r²SCAN+rVV10 predicts that monoclinic C$_4$H$_7$N$_5$O$_2$ (space group P2$_1$/c) has an electron density of states mass of 7.0 m_e, an effective density of conduction states at 300 K of 4.7e+20 per cm³, a distance to the next conduction band of 0.00 eV, a hole mass of 7.7 m_e, a hole density of states mass of 9.6 m_e and an effective density of valence states at 300 K of 7.4e+20 per cm³.

r2SCAN predicts that BaMg(CO3)2 (space group R-3m) has an electron density of states mass of 0.94 m_e, an effective density of conduction states at 300 K of 2.3e+19 per cm³, a distance to the next conduction band of 0.07 eV, a hole mass of 1.9 m_e, a hole density of states mass of 2.4 m_e and an effective density of valence states at 300 K of 9.2e+19 per cm³.